Simulation summary

DFT (PBEsol) predicts that tetragonal Ni$_{3}$Sc$_{2}$Y (P4/mmm, no. 123) has a bulk modulus of 109 GPa.

HISS predicts that a (100) slab of orthorhombic GaRuMg (Amm2, no. 38) (14.7 Å thick film) has a calculated band gap of 0.00 eV.

HSE06 hybrid DFT predicts that triclinic Al$_{8}$Au$_{4}$Pt$_{3}$Ag (P1, no. 1) (remark: doubtful: the cell and its end members may not have kept one structure) has an energy of mixing from AgAuAl2 and PtAuAl2 in the P-1 structure of -7.123 meV/atom.

HSE06+D3 gives a 2D sheet of orthorhombic BSe (Fmm2, no. 42) (1-layer) a mean distance to the nearest neighbour of 1.894 Å, a height between the outermost atoms of 3.565 Å and a lattice constant a of 3.219 Å.

LDA+U gives GaCuBe₂S₄ (I4̄2m) a hole mass (harmonic mean over directions) of 0.455 m_e.

DFT (PBEsol) gives the (010) surface of MgHg2Te3 (Cc) (20.6 Å film) an electron affinity of 4.42 eV.

rVV10 predicts that substitutional chlorine on the selenium site (Cl$_{Se}$) (next to 2 Ta and 1 W) in triclinic WTaS$_{3}$Se (P1, no. 1) (1/4 substitution) has a density of states within about 0.4 eV of the Fermi level of 0.395 states/eV per atom.

MACE-MPA-0 (machine-learned potential) predicts that a neutral missing germanium atom (v$_{Ge}$) (next to 3 Co and 6 Mn) in trigonal CoMnGe (P31m, no. 157) (relative to the pure elements, supercell of 27 atoms) has a formation energy of 2.52 eV.

r2SCAN meta-GGA predicts that substitutional phosphorus on the sulfur site (P$_{S}$) in orthorhombic Pd$_{3}$S (Cmcm, no. 63) (12.5% P doping) has a lattice constant a of 7.348 Å, a lattice constant b of 5.361 Å, a lattice constant c of 6.397 Å, a mean distance from the doped site to its 6 nearest neighbours of 2.312 Å and a change in volume per atom of -0.200 %.

SevenNet-0 (machine-learned potential) predicts that rhombohedral ordered CdAl$_{0.25}$Ga$_{0.75}$AsS (R3m, no. 160) has an elastic constant C44 of 11.41 GPa, a highest zone-centre vibration of the computed cell of 355.3 cm⁻¹, an energy of mixing from CdGaAsS and CdAlAsS in the R3m structure of -1.988 meV/atom, a Poisson's ratio (Hill average) of 0.355, a longitudinal speed of sound in a polycrystal of 3.969 km/s and a transverse speed of sound in a polycrystal of 1.881 km/s.

TASK gives a neutral native hydrogen interstitial (H$_{i}$) in tetragonal MgFr$_{2}$H$_{4}$ (I4/mmm, no. 139) (calculated in a cell of 35 atoms) (remark: doubtful: differences from other cells or methods may come from unequal k-meshes, smearings or other settings) a largest spin moment on one atom of 0.382 μB.

r2SCAN meta-GGA predicts that pyrochlore Sc$_{2}$Ge$_{2}$O$_{7}$ has a formation energy of -2.82 eV/atom.

DFT-LDA predicts that a (11$\bar{2}$0) slab of trigonal VCrRbCl$_{6}$ (P312, no. 149) (6.2 Å thick film) has an ionization potential of 5.20 eV.

DFT (PBEsol) predicts that a film, in (110) orientation, of BeGeN$_{2}$ (thickness ≈ 7 Å, indices referred to the ordered cell, Cd substituted for the outermost Be) has an ionization potential of 4.23 eV.

HSE06 hybrid DFT gives a film, in (001) orientation, of Cu$_{4}$Pt (film thickness ~7 Å) a calculated band gap of 0.00 eV.

r2SCAN meta-GGA predicts that a (001) slab of monoclinic Ti$_{6}$CN$_{3}$ (P2$_{1}$/m, no. 11) (8.3 Å thick film) has a surface energy of 2.70 J/m2.